| Formula | Symmetry | Case | Functional | Remark | Result |
|---|---|---|---|---|---|
| monoclinic intermetallic Nb2W2Mo3 (001) | C2/m | 21.1 Å film | DFT-r2SCAN | - | work function 3.78 eV |
| tetragonal intermetallic V2Al | I4/mmm | neutral Va(V) defect, 27-atom cell, Al-rich | DFT-r2SCAN | - | formation enthalpy 1.98 eV |
| K2H6CoP2O8 | C2/m | N substituting for O (2-fold site), 1 in 16 | r2SCAN+rVV10 | - | net μ_spin per cell 5 Bohr magnetons; maximum local spin moment 2.659 Bohr magnetons |
| triclinic CoY2S2Te2O14 | P-1 | La(Y) defect, 1 in 4 | PBEsol+DMFT | - | maximum long-time d-shell magnetic moment in the paramagnetic phase 2.863 Bohr magnetons; largest unscreened (instantaneous) d-shell local moment 2.889 Bohr magnetons |
| ZrTiSnS6 (zirconium titanium tin sulfide) | - | sheet | r2SCAN+rVV10 | - | valence band maximum below the vacuum level 6.78 eV |
| tetragonal intermetallic Pd5Ni (101) | P4/mmm | 5.3 Å film | DFT-r2SCAN | - | net spin moment 0.50 μ_B/atom |
| tetragonal CdHgZn6Se8 (cadmium mercury zinc selenide) | P-42m | - | DFT-r2SCAN | - | unit-cell edge length a 5.787 angstrom; unit-cell edge length c 11.57 angstrom |
| tetragonal BaCu2InSe4 (barium copper indium selenide) | I-42m | - | MACE-MPA-0 (machine-learned potential) | - | modulus of rigidity (Hill average) 13.71 GPa; E_Hill 37.42 GPa; single-crystal elastic constant C11 71.82 GPa; single-crystal elastic constant C12 58.32 GPa; single-crystal elastic constant C13 32.48 GPa; single-crystal elastic constant C33 49.09 GPa |
| tetragonal intermetallic LaSc5Al4 (110) | P4/mmm | 9.5 Å film | rev-vdW-DF2 | doubtful: it includes the strain energy of another functional's geometry | specific surface energy 1.36 J m-2 |
| orthorhombic Fe5Co4Si3 (iron cobalt silicide) | Imm2 | - | SevenNet-0 (machine-learned potential) | - | transverse wave speed cT in a polycrystalline solid 2.547 km s⁻¹; Debye temperature (elastic) 384.9 K |
| orthorhombic intermetallic TiPtPd | Pnma | Zr(Ti) defect, 1 in 8 | DFT-PBEsol | - | unit-cell edge length a 4.949 angstrom; b lattice parameter 4.428 angstrom; unit-cell edge length c 8.268 angstrom; mean distance between the dopant and its 12 nearest neighbours 2.820 angstrom; ΔV/V (per-atom volumes) 1.592 % |
| tetragonal Mg2Ir2Si (magnesium iridium silicide) | P4/mbm | - | rev-vdW-DF2 | - | density of states within about 0.2 eV of the Fermi energy 0.470 states/eV per atom |
| monoclinic Ga2Sr3GeSi | C2 | Zn(Ge) defect, 1 in 5 | DFT-r2SCAN | - | unit-cell edge length a 6.366 angstrom; b lattice parameter 19.08 angstrom; unit-cell edge length c 4.213 angstrom; mean distance between the dopant and its 2 nearest neighbours 2.493 angstrom; ΔV/V (per-atom volumes) 0.755 % |
| orthorhombic Co6Mn4SiGe | Amm2 | - | vdW-DF2 | doubtful: it includes the strain energy of another functional's geometry | ΔHf -0.05 eV atom⁻¹ |
| Ti6PtAu | Pm-3 | Zn substituting for Au, 1 in 4 | DFT-r2SCAN | - | density of states within about 0.4 eV of the Fermi energy 1.103 states/eV per atom |
| orthorhombic CaTiO3 (calcium titanium oxide) | Imma | neutral v(Ti) defect, 40-atom cell, from the pure elements | SevenNet-0+D3(BJ) (machine-learned potential) | - | formation enthalpy 14.64 eV |
| W2CrSe4Te2 | P3m1 | neutral Se vacancy (site 3 of 4), 36-atom cell | optB88-vdW | - | net μ_spin per cell 0.000 Bohr magnetons; maximum local spin moment 0.000 Bohr magnetons |
| PtNi2 | Cmcm | (010) surface, 11.0 Å film | DFT-HSE06 | doubtful: the cells may be in different spin or electronic states, so their differences needn't come from the stated change | work function 4.92 eV |
| RhCu8 | I4/mmm | (110) surface, 16.1 Å film | DFT-r2SCAN | - | specific surface energy 1.76 J m-2 |
| tetragonal intermetallic MgSc2Fe (110) | P4/mmm | 4.4 Å film | DFT-r2SCAN | - | density of states within about 0.2 eV of the Fermi energy 1.180 states/eV per atom; electron spin polarization in an energy window around EF -36.57 %; maximum local spin moment 2.479 Bohr magnetons |
| tetragonal TiAgCuMgS4 | I-4 | - | DFT-HSE06 | - | volume 21.2 Å³/atom |
| Pt4Pd5Zn | Pmmm | (110) surface, 9.0 Å film | DFT-PBEsol | - | specific surface energy 1.70 J m-2 |
| tetragonal intermetallic LaAu5Ga2Sn | P4/mmm | neutral v(Sn) defect, 36-atom cell | AM05 | - | density of states within about 0.4 eV of the Fermi energy 0.380 states/eV per atom |
| monoclinic Sc5GeSe2S3 | C2/m | - | HSE12s | - | calculated band gap 0.00 eV |
| monoclinic GaAl5N2P3As | Cm | - | DFT-r2SCAN | - | electron band mass 0.17 m_e |
| tetragonal intermetallic MnFe2Ni (110) | P4mm | 5.2 Å film | DFT-PBEsol | - | average distance from each atom to its closest neighbor 2.416 angstrom; slab thickness d between the centres of the outermost atoms 4.067 angstrom; minimum atomic pair distance r_min 2.395 angstrom |
| trigonal NaLiNiO2 (sodium lithium nickel oxide) | P3m1 | - | DFT-PBEsol | - | volume 10.3 Å³/atom |
| Al6As5Sb | P-4m2 | - | DFT-r2SCAN | - | calculated largest gap near EF 1.437 eV; calculated electronic gap between occupied and empty levels 1.437 eV |
| rhombohedral WTaS2Se2 | R3m | neutral v(W) defect, 24-atom cell, from the pure elements | DFT-HSE06 | doubtful: it includes the strain energy of another functional's geometry | formation enthalpy 5.90 eV |
| tetragonal ScNbSi (scandium niobium silicide) | P4/nmm | neutral Nb(Sc) defect, 24-atom cell, from the pure elements | DFT-PBEsol | - | formation enthalpy 0.45 eV |
| CrSn4Se8 | R-3m | neutral Se vacancy (3-fold site), 26-atom cell, from the pure elements | MACE-MPA-0 (machine-learned potential) | - | formation enthalpy 0.68 eV |
| Ca2Cu4ZnGe3 | P-4m2 | - | DFT-PBEsol | - | density of states within about 0.4 eV of the Fermi energy 0.405 states/eV per atom |